DFT results

La2MgNi3Ge4 [P-4m2] by DFT (r2SCAN) -> interband ε2 (0.5 eV) 43, interband ε2 (0.75 eV) 30, interband ε2 (1 eV) 23, interband ε2 (1.25 eV) 18, interband ε2 (1.5 eV) 15, interband ε2 (2 eV) 13
Ti5GaSb2 [I4/mcm] by DFT (r2SCAN) -> interband ε2 (3 eV) 14, interband ε2 (5 eV) 9.5
Sc4Ir2PdGa [R-3m] by DFT (r2SCAN) -> interband ε2 (3 eV) 8.2, interband ε2 (5 eV) 14
Sc4PtAg2In [R-3m] by DFT (r2SCAN) -> interband ε2 (3 eV) 9.3, interband ε2 (5 eV) 8.2
TiVGeN [P-3m1] by DFT (r2SCAN) -> interband ε2 (0.5 eV) 91, interband ε2 (0.75 eV) 62, interband ε2 (1 eV) 36, interband ε2 (1.25 eV) 31, interband ε2 (1.5 eV) 26, interband ε2 (2 eV) 21
Zn3Ga7 [C2/m] by DFT (r2SCAN) -> interband ε2 (0.5 eV) 162, interband ε2 (0.75 eV) 84, interband ε2 (1 eV) 42, interband ε2 (1.25 eV) 30, interband ε2 (1.5 eV) 28, interband ε2 (2 eV) 21
LaAu4In5 [C2/m] by DFT (r2SCAN) -> interband ε2 (0.5 eV) 93, interband ε2 (0.75 eV) 65, interband ε2 (1 eV) 41, interband ε2 (1.25 eV) 30, interband ε2 (1.5 eV) 23, interband ε2 (2 eV) 19
Sc3Cu2Zn3 [P-62m] by DFT (r2SCAN) -> interband ε2 (3 eV) 7.3, interband ε2 (5 eV) 9.2